Computed values

- monoclinic C13H15O4P (P2_1): r2SCAN+rVV10 electron effective mass along the b axis 1.6 mₑ, effective mass mn* for electrons 2° away from the a axis 8.7 mₑ
- tetragonal CrPt5Sb (P4/mmm): r²SCAN Cr local moment 3.25 Bohr magnetons
- monoclinic TlCu2ICl2 (P2_1/m): r2SCAN+rVV10 occupied I 5p band center relative to the valence band maximum -3.30 eV, number of 3p electrons per chlorine atom in filled states 5.5, occupied Cl 3p band center relative to the valence band maximum -3.55 eV
- rhombohedral CsPb2NpO6 (R3): r2SCAN shifted to the HSE06 gap+SOC ordinary index no at 589 nm (E ⊥ c) 2.46, real part of the refractive index for E ∥ c at 589 nm 2.30
- monoclinic FeCo2Pd6 (C2/m): r²SCAN elastic stiffness C44 96.2 GPa, elastic stiffness C55 63.1 GPa, elastic stiffness C66 76.2 GPa, elastic stiffness C15 30.5 GPa, elastic stiffness C25 9.3 GPa, elastic stiffness C35 -33.0 GPa
- Ba2BiNpO6 (C2/m): r²SCAN magnetic moment per atom 0.00 Bohr magnetons per atom
- Ni (I4/mmm): r²SCAN ε2^inter(0.5 eV) 35, ε2^inter(0.75 eV) 24, ε2^inter(1 eV) 29, ε2^inter(1.25 eV) 26, ε2^inter(1.5 eV) 24, ε2^inter(2 eV) 18
- monoclinic LiEuB3S6 (Cc): r²SCAN energy above the ground-state hull 0.0 meV per atom, atomization energy per atom 4.67 eV/atom, density ρ 2.81 g/cm³
- monoclinic RbCdMnBr5 (C2/c): r2SCAN+U+rVV10 hole effective mass at 7° from the a* axis 2.3 mₑ, hole effective mass at 7° from the c axis 8.4 mₑ, m*h,b 27 mₑ
- NbNi9In2 (P4/mmm): r²SCAN Fermi-level DOS projected onto Nb 4d orbitals (per eV per Nb atom) 0.17, Fermi-level DOS projected onto Ni 3d orbitals (per eV per Ni atom) 0.63, Fermi-level DOS projected onto In 5s orbitals (per eV per In atom) 0.047, Fermi-level DOS projected onto In 5p orbitals (per eV per In atom) 0.093
- CsK4CuSb2 (R-3m): r2SCAN+rVV10 me* 0.24 mₑ
- orthorhombic Ta6Fe5Ni (Immm): r²SCAN density of electronic states at εF 0.64 per eV per atom
- orthorhombic Sr3Ag3Au2 (Cmcm): r²SCAN Fermi-level DOS projected onto Sr 4d orbitals (per eV per Sr atom) 0.48, Fermi-level DOS projected onto Ag 4d orbitals (per eV per Ag atom) 0.026, Fermi-level DOS projected onto Au 5d orbitals (per eV per Au atom) 0.043
- C10H8N2O2S2Sn (P-1): r2SCAN+rVV10 effective mass of electrons at an angle of 11° to the normal of the (100) plane 2.0 mₑ, electron effective mass at 11° from the b axis 4.3 mₑ, electron effective mass in a direction tilted 5 degrees from the c axis 5.0 mₑ
- Ba2MgIn2Sb4 (C2/m): r2SCAN+rVV10 elastic stiffness C44 20.4 GPa, elastic stiffness C55 26.7 GPa, elastic stiffness C66 25.7 GPa, elastic stiffness C15 0.9 GPa, elastic stiffness C25 -3.9 GPa, elastic stiffness C35 0.3 GPa
- orthorhombic CaCuScTe2Se (Cmcm): r²SCAN distance between the nearest copper and selenium atoms 2.45 angstrom, distance between the nearest copper and tellurium atoms 2.59 angstrom, distance between the nearest scandium and selenium atoms 2.80 angstrom, distance between the nearest calcium and selenium atoms 3.01 angstrom
- tetragonal Ba2CeCrO6 (I4/mmm): r2SCAN+U energy above the ground-state hull 43 meV per atom, density ρ 6.48 g/cm³
- trigonal Rb3Pa2PuO9 (P-3m1): r²SCAN me* 26.00 mₑ
- Mg(BF4)2 (C2/c): r2SCAN+rVV10 volume per atom 11.7 Å3/atom
- full-Heusler Ni2MnAl: r²SCAN magnetisation μ0M 1.16 T, DOS spin polarization at EF -56 %
- TlV5S8 (Cm): r²SCAN calculated smallest valence-to-conduction band separation at the same k-point 0.48 eV, calculated band gap in the presence of spin-orbit coupling 0.28 eV
- K3Np2PuTe6 (C2/m): r2SCAN+rVV10 shifted to the HSE06 gap refractive index n along [010] at λ = 589 nm 2.27, refractive index at 589 nm in a direction 4° from the a axis 2.46, n (λ = 589 nm, E nearly ⊥ ab) 2.43
- tetragonal NiCuAs (P4/nmm): r²SCAN L* value 75, redness (a*) 2, CIELAB b* (+ yellow, − blue) 6, C*ab 7
- Cs3Ce2BiTe6 (C2/m): r2SCAN+rVV10 occupied Bi 6s band center relative to the valence band maximum -11.13 eV, number of 6p electrons per bismuth atom in filled states 2.4, number of 5s electrons per tellurium atom in filled states 1.8, occupied Te 5s band center relative to the valence band maximum -10.56 eV, number of 5p electrons per tellurium atom in filled states 4.8, occupied Te 5p band center relative to the valence band maximum -2.00 eV